## Hf2Al (I4/mcm), on the lattice of Hf2Si
LDA results
mean density of states in a window of roughly ±0.2 eV centred on EF: 1.003 states/eV per atom

## LaTi5Al4 (P4/mmm)
mBEEF results
mean density of states in a window of roughly ±0.2 eV centred on EF: 1.015 states/eV per atom

## Ba2CaLaSb2 (P-4m2), on the lattice of Ba2CaScSb2
HSE results
remark: doubtful: the average over energy may be far from the value at the Fermi level itself, and can even change the other way
mean density of states in a window of roughly ±0.2 eV centred on EF: 1.122 states/eV per atom

## SrZn2GaGe (Imm2)
r²SCAN results
mean density of states in a window of roughly ±0.2 eV centred on EF: 0.200 states/eV per atom
polarization-averaged intraband plasma energy: 4.452 eV
ρ × λ (directional average): 22.94 10⁻¹⁶ Ω m²

## Hf2CN (P63/mmc)
GGA-PBEsol results
mean density of states in a window of roughly ±0.2 eV centred on EF: 0.343 states/eV per atom

## Ag3In (Pmm2)
GGA-PBEsol results
remark: doubtful: the k-mesh, or the interpolation on it, may be too coarse
mean density of states in a window of roughly ±0.2 eV centred on EF: 0.281 states/eV per atom

## ordered Si0.5Sn0.5 (P3m1), -1.2% biaxial strain in the (10-10) plane
OFR2 results
mean density of states in a window of roughly ±0.2 eV centred on EF: 0.178 states/eV per atom

## ordered Zr2.5Ti0.5Sn (I4/mmm), +4.5% shear strain between [001] and [110]
LDA (VWN) results
mean density of states in a window of roughly ±0.2 eV centred on EF: 1.359 states/eV per atom

## NiCuPb2 (P-3m1)
LDA results
mean density of states in a window of roughly ±0.2 eV centred on EF: 0.543 states/eV per atom
average band velocity magnitude at EF: 7.143 10⁵ m/s

## SnCdS2 (R-3m), on the lattice of SnHgS2
HSE results
remark: doubtful: it relaxed to a cell whose proportions differ from the given one's by over 8%
mean density of states in a window of roughly ±0.2 eV centred on EF: 0.179 states/eV per atom
average band velocity magnitude at EF: 4.658 10⁵ m/s

## Ag2AuZn3 (R-3m)
r²SCAN results
mean density of states in a window of roughly ±0.2 eV centred on EF: 0.280 states/eV per atom
polarization-averaged intraband plasma energy: 7.278 eV
free-carrier plasma energy in the ab plane: 7.233 eV
ρ × λ (directional average): 10.29 10⁻¹⁶ Ω m²
product of resistivity and electron mean free path in the ab plane: 10.20 10⁻¹⁶ Ω m²
ρ0λ along c: 10.50 10⁻¹⁶ Ω m²

## MoAu (Cmme), on the lattice of NbAu
GGA-PBEsol results
remark: doubtful
mean density of states in a window of roughly ±0.2 eV centred on EF: 0.842 states/eV per atom

## TaSe4 (P4/mcc)
LDA results
remark: doubtful
mean density of states in a window of roughly ±0.2 eV centred on EF: 0.284 states/eV per atom

## Zr3Ti3CoSe2 (P-62m)
rev-vdW-DF2 results
mean density of states in a window of roughly ±0.2 eV centred on EF: 0.765 states/eV per atom

## Mg2Sc2Ir4B (I4/mmm)
LDA results
mean density of states in a window of roughly ±0.2 eV centred on EF: 0.273 states/eV per atom

## ScTi2Si2 (P4/mbm)
HSE12s results
mean density of states in a window of roughly ±0.2 eV centred on EF: 0.789 states/eV per atom

## YNbSn (P4/nmm)
r²SCAN results
mean density of states in a window of roughly ±0.2 eV centred on EF: 1.026 states/eV per atom
polarization-averaged intraband plasma energy: 3.011 eV
free-carrier plasma energy in the ab plane: 3.231 eV
bare c-axis plasma frequency ωp,c: 2.513 eV
ρ × λ (directional average): 16.05 10⁻¹⁶ Ω m²
product of resistivity and electron mean free path in the ab plane: 14.23 10⁻¹⁶ Ω m²

## TiTa3Nb4 (P4/mmm)
WC results
mean density of states in a window of roughly ±0.2 eV centred on EF: 1.622 states/eV per atom

## HgScAu2Si2 (P-6m2), +4.5% biaxial strain in the (0001) plane
M06-SX results
mean density of states in a window of roughly ±0.2 eV centred on EF: 0.234 states/eV per atom

## ZrTiSe4 (P2/m), -1.5% biaxial strain in the (100) plane
HSE06+D3(BJ) results
mean density of states in a window of roughly ±0.2 eV centred on EF: 0.072 states/eV per atom
strain energy: 4.992 meV atom⁻¹
average in-plane stress (tensile positive): -2.359 GPa

## SbInSe2 (R3m), on the lattice of AlInSe2
LDA results
mean density of states in a window of roughly ±0.2 eV centred on EF: 0.259 states/eV per atom
average band velocity magnitude at EF: 7.668 10⁵ m/s

## Ni3ZnC (Pm-3m), +0.8% biaxial strain in the (001) plane
r²SCAN results
mean density of states in a window of roughly ±0.2 eV centred on EF: 0.916 states/eV per atom
strain energy: 1.713 meV atom⁻¹
average in-plane stress (tensile positive): 3.205 GPa

## LaCuAl2Ga (I4mm), +3% biaxial strain in the (001) plane, other dimensions held
r²SCAN+SOC results
mean density of states in a window of roughly ±0.2 eV centred on EF: 0.292 states/eV per atom
strain energy: 19.82 meV atom⁻¹
average in-plane stress (tensile positive): 5.138 GPa

## L12 FePt3
r²SCAN results
remark: not the ground state
mean density of states in a window of roughly ±0.2 eV centred on EF: 0.718 states/eV per atom
average band velocity magnitude at EF: 4.292 10⁵ m/s
DOS spin polarization near EF: -24.31 %
maximum site-projected spin moment: 3.575 Bohr magnetons
experiment: ordered moment = 3.3 μB (Cu3Au type, for Fe, 0 K, saturation moment)

## TiMo2Cu (F-43m)
TPSS results
mean density of states in a window of roughly ±0.2 eV centred on EF: 1.140 states/eV per atom
average band velocity magnitude at EF: 2.470 10⁵ m/s

## ordered Ga1.5Al0.5NAs (Fmm2)
r²SCAN results
mean density of states in a window of roughly ±0.2 eV centred on EF: 0.127 states/eV per atom

## HfTaAsP (P-6m2)
rSCAN results
mean density of states in a window of roughly ±0.2 eV centred on EF: 0.400 states/eV per atom

## L12 ZrPt3 (Pm-3m)
LDA results
mean density of states in a window of roughly ±0.2 eV centred on EF: 0.150 states/eV per atom
average band velocity magnitude at EF: 4.068 10⁵ m/s

## SrNi2Al (R-3m)
HSE results
mean density of states in a window of roughly ±0.2 eV centred on EF: 0.378 states/eV per atom
average band velocity magnitude at EF: 5.533 10⁵ m/s
G_Hill: 28.03 GPa
Hill Young's modulus EH: 73.76 GPa
elastic stiffness constant C11: 139.4 GPa
elastic stiffness constant C12: 67.80 GPa

## Mo3Ru (P4/mmm)
LDA results
mean density of states in a window of roughly ±0.2 eV centred on EF: 1.143 states/eV per atom
average band velocity magnitude at EF: 3.611 10⁵ m/s

## Sn5C (I-4m2)
OFR2 results
mean density of states in a window of roughly ±0.2 eV centred on EF: 0.327 states/eV per atom

## Pt2Mo-type MoNi2
HSE results
mean density of states in a window of roughly ±0.2 eV centred on EF: 0.444 states/eV per atom
average band velocity magnitude at EF: 5.976 10⁵ m/s